Calculated properties

According to r²SCAN+rVV10, layered hexagonal (held flat) GaN with Mg on 12.5% of the cation sites and Ti on 12.5% of the cation sites (stress-free, one quasi-random Ga36Mg6Ti6N48 cell) (remark: not checked against measurements) has a lattice constant a of 3.358 Å and a cell parameter c of 4.561 Å.
At the PBEsol level, wurtzite ZnO with 50% Mg on the cation sublattice, the Mg atoms filling neighboring basal planes in turn (σ = 0, Zn24Mg24O48 supercell) (remark: not checked against measurements) shows a lattice constant a of 3.261 Å and a cell parameter c of 5.137 Å.
At the r²SCAN+rVV10 level, anatase TiO2 co-doped with 1 Ba substituting for Ti and 2 interstitial H per 16 formula units (lowest in energy of the arrangements tried, cell shape and volume relaxed, space group C2, parent anatase cell axes with a ≤ b) (remark: not checked against measurements) shows an a of 3.760 Å, a unit cell parameter b of 3.760 Å, a unit-cell edge length c of 10.205 Å, a Vf.u. of 36.06 Å3 and a largest departure of a unit-cell angle from 90° of 0.5 degrees.
According to HSE06, polar orthorhombic (Pca21) HfO2 with B on 6.25% of the cation sites and compensating vacancies on 1.56% of the O sites (cell and ions relaxed to zero stress, single Hf30B2O63 SQS cell) (remark: not checked against measurements) has a lattice constant a of 5.237 Å, a b-axis lattice parameter of 5.065 Å and a cell parameter c of 5.042 Å.